Simulation summary

ThCr2Si2-type RbCo2Se2 (I4/mmm) / DFT-r2SCAN / mean Bader basin volume (Rb): 25.9 Å³ / mean Bader basin volume (Co): 12.9 Å³ / mean Bader basin volume (Se): 29.0 Å³